Computed values

* rhombohedral K₅CuSb₂ (R3̄m, no. 166), -2.4% biaxial strain in the (0001) plane: PET-OMat-S (machine-learned potential) energy difference ΔE with respect to the unstrained lattice 6.012 meV atom⁻¹, average of the two in-plane principal stresses (tension taken as positive) -1.140 GPa
* tetragonal LiAuRe₂O₈ (I4̄, no. 82): GGA-PBEsol E_f -1.40 eV/atom
* orthorhombic CaMnNiO₄ (Pmmn, no. 59): PBE+U E_f -2.12 eV/atom
* tetragonal Pb₂HgS₂Te (I4mm, no. 107): GGA-PBE volume per atom 29.8 Å^3/atom